Computed values

Task: estimate the r2SCAN+rVV10 result for w-GaN:(Mg,O) with Mg substituting 2.08% of cations and O substituting 2.08% of anions (0 GPa, Ga47MgN47O quasirandom supercell, single configuration).
Answer: average volume per cation 22.66 Å3, axial ratio c/a 1.628 and ⟨u⟩ 0.3771

Task: estimate the CCSD(T)//ωB97X-D3(BJ) result for the dissociative attachment of a free electron to GeH2FCl (gas phase, products GeHFCl⁻ and H) (remark: not checked against measurements).
Answer: thermochemical threshold at 0 K 0.69 eV

Task: estimate the r2SCAN ΔSCF result for a Zn atom (neighbours O at 1.92, 1.96 and 1.98 Å; H at 1.76 Å; nearest metal Ga at 2.96 Å; 1.76 Å from the defect) at interstitial H (charge -1; as H on metal; nearest metals Zn at 1.8 Å, In at 1.8 Å, Ga at 2.6 Å, Zn at 2.9 Å and Zn at 3.0 Å) in amorphous In-Ga-Zn oxide (In:Ga:Zn = 1:3:2) (remark: not checked against measurements; a learned potential made the glass; usually not the lowest form at this charge; without the cell's charged background, about 0.2 eV higher per unit of positive charge).
Answer: core-electron binding energy shift ΔCEBE of Zn 2p from the Zn mean in the defect-free film -0.21 eV

Task: estimate the r2SCAN+rVV10//rev-vdW-DF2 result for SiH3Cl(a) → SiH3(a) + Cl(a) on Ti5Si3(0001)-Si/Ti (remark: not checked against measurements; run without spin, with rev-vdW-DF2's change with spin added; the program warned about an electronic state).
Answer: reaction energy for separately adsorbed reactants and products -1.57 eV